Simulation summary

r2SCAN run on amorphous InGaZnO4, O atom (bonded to 2 Ga and 1 Zn; 2.53 Å from the defect) at interstitial H (charge -1; as a hydroxyl; nearest metals Zn at 2.2 Å, Ga at 2.4 Å, Ga at 2.6 Å, In at 2.7 Å and Ga at 3.1 Å) (remark: not checked against measurements; a learned potential made the glass; the structure isn't a minimum in HSE06; metals trap two of the electrons, and in HSE06 such forms are almost never as stable as charge +1; includes a lasting rearrangement of the glass; without the cell's charged background, about 0.2 eV higher per unit of positive charge; with the core hole its sign may differ) finished: O 1s BE shift (initial state only) vs. mean O BE of the defect-free film = -0.15 eV, initial-state ΔBE(O 1s) vs. the same atom without the defect = 0.27 eV